Calculated properties

MoIr (R-3m), neutral C interstitial, 32-atom cell, Ir-rich | DFT-PBE (remark: doubtful: it includes the strain energy of another functional's geometry) | E_f: 1.16 eV
ordered Sn1.5Ge1.5N4 (R-3m, No. 166), neutral lithium interstitial defect, vs. pure elements, 28 atoms/cell | MACE-MPA-0 (machine-learned potential) | E_f: 0.63 eV
TaWS4 (Cm), neutral S vacancy (site 1 of 4), 36-atom cell, from the pure elements | PBE+D3(BJ) | E_f: 3.56 eV
ordered W0.8Mo0.2S2 (Cm, No. 8), neutral molybdenum-on-sulfur antisite defect (site 2 of 10), vs. pure elements, 30 atoms/cell | rVV10 | E_f: 5.00 eV
rock salt neodymium monosulfide, neutral sulfur vacancy, S-rich limit, 32-atom supercell | DFT-PBEsol | E_f: 5.11 eV
ordered Ge0.25Si0.75O2 (Cmmm, No. 65), neutral lithium interstitial defect, vs. pure elements, 24 atoms/cell | DFT-r2SCAN | E_f: 3.08 eV
zinc blende zirconium carbide (F-43m, No. 216), neutral zirconium vacancy, C-rich limit, 32-atom supercell | DFT-PBEsol (remark: doubtful: it includes the strain energy of another functional's geometry) | E_f: 7.63 eV
tungsten ruthenium iridium oxide (WRuIr2O8) (Cmmm, No. 65), neutral iridium vacancy, vs. pure elements, 24 atoms/cell | DFT-PBE | E_f: 0.53 eV
normal spinel magnesium orthotitanate, neutral titanium vacancy, vs. pure elements, 28 atoms/cell | DFT-r2SCAN (remark: doubtful: it includes the strain energy of another functional's geometry) | E_f: 17.14 eV
magnesium zinc telluride (MgZn2Te3) (P3m1, No. 156), neutral tellurium vacancy (next to 1 Mg and 3 Zn), vs. pure elements, 24 atoms/cell | PBE+D4 (remark: doubtful: it includes the strain energy of another functional's geometry) | E_f: 3.08 eV
sylvanite AgAuTe4, neutral silver-on-gold antisite defect, vs. pure elements, 24 atoms/cell | DFT-PBEsol | E_f: 0.31 eV
rock salt lanthanum antimonide, neutral antimony vacancy, La-rich limit, 32-atom supercell | DFT-r2SCAN | E_f: 0.48 eV
ordered InGa0.5Al0.5O3 (P-6m2, No. 187), neutral oxygen vacancy (next to 1 Al), vs. pure elements, 30 atoms/cell | DFT-PBE | E_f: 4.44 eV
scandium iridium silicide (Sc4Ir7Si6) (Im-3m, No. 229), neutral nitrogen interstitial defect, vs. pure elements, 34 atoms/cell | AM05 (remark: doubtful: it includes the strain energy of another functional's geometry) | E_f: 0.76 eV
tungsten disulfide, neutral sulfur-on-tungsten antisite defect in a sheet, S-rich limit, 36-atom supercell | DFT-PBEsol | E_f: 3.24 eV
CuInAl4S8 (R3m), neutral S vacancy (next to 4 Al), 28-atom cell, from the pure elements | DFT-PBE | E_f: 3.66 eV
gallium telluride, neutral gallium-on-tellurium antisite defect in a sheet, Ga-rich limit, 36-atom supercell | PET-OMat-S (machine-learned potential) | E_f: 1.19 eV
WNbSe2S2 (P3m1, No. 156), neutral selenium vacancy (next to 3 W), vs. pure elements, 24 atoms/cell | SevenNet-0 (machine-learned potential) (remark: doubtful: it includes the strain energy of another functional's geometry) | E_f: 2.85 eV
ordered Cd0.4Zn0.6S (Cm, No. 8), neutral zinc vacancy (site 1 of 3), vs. pure elements, 30 atoms/cell | MACE-MPA-0 (machine-learned potential) | E_f: 3.54 eV
InGa3O6 (Cm), neutral O vacancy (site 4 of 6), 30-atom cell, from the pure elements | SevenNet-l3i5 (machine-learned potential) | E_f: 4.08 eV
Ba3CdF8 (Pm), neutral Ba vacancy (site 1 of 3), 24-atom cell, from the pure elements | SevenNet-l3i5 (machine-learned potential) | E_f: 11.85 eV
Mo-Al compound MoAl12 (Im-3, No. 204), neutral hydrogen interstitial defect, Mo-rich limit, 26-atom supercell | PET-OMAD-S (machine-learned potential) | E_f: 0.15 eV
Al3As2Sb (I-4m2, No. 119), neutral interstitial aluminum, vs. pure elements, 30 atoms/cell | revPBE+D3(BJ) (remark: doubtful: it includes the strain energy of another functional's geometry) | E_f: 2.49 eV
potassium niobate (Amm2, No. 38), neutral oxygen vacancy (5-fold site), vs. pure elements, 30 atoms/cell | BLYP (remark: doubtful: it includes the strain energy of another functional's geometry) | E_f: 4.80 eV
ordered Ge1.5Si1.5N4 (C2, No. 5), neutral nitrogen vacancy (site 1 of 4), vs. pure elements, 28 atoms/cell | rSCAN (remark: doubtful: it includes the strain energy of another functional's geometry) | E_f: 3.62 eV
Sn2GeSiO8 (C2/m), neutral Si-on-Sn antisite, 36-atom cell, from the pure elements | revPBE+D3(BJ) (remark: doubtful: it includes the strain energy of another functional's geometry) | E_f: -1.80 eV
gallium aluminum arsenide (Ga5AlAs6) (P3m1, No. 156), neutral interstitial aluminum, vs. pure elements, 36 atoms/cell | MACE-MPA-0 (machine-learned potential) | E_f: 1.40 eV
In3Ga2As5 (Cm), neutral Ga-on-In antisite (site 3 of 3), 30-atom cell, from the pure elements | DFT (LDA) (remark: doubtful: it includes the strain energy of another functional's geometry) | E_f: 0.11 eV
lanthanum yttrium oxide (La5YO9) (R3, No. 146), neutral lanthanum vacancy (site 3 of 3), vs. pure elements, 30 atoms/cell | DFT-PBE (remark: doubtful: it includes the strain energy of another functional's geometry) | E_f: 12.72 eV
strontium platinum gold arsenide (Sr4Pt3AuAs4) (Pmm2, No. 25), neutral platinum vacancy (site 2 of 3), vs. pure elements, 24 atoms/cell | revTPSS (remark: doubtful: it includes the strain energy of another functional's geometry) | E_f: 0.76 eV
ordered Sn0.375Ge0.625 (P3m1, No. 156), neutral tin-on-germanium antisite defect (site 4 of 5), Sn-rich limit, 32-atom supercell | optB86b-vdW (remark: doubtful: it includes the strain energy of another functional's geometry) | E_f: -0.05 eV
C15 TaV2 (Fd-3m), neutral V vacancy, 24-atom cell, Ta-rich | DFT (LDA) (remark: doubtful: it includes the strain energy of another functional's geometry) | E_f: 2.89 eV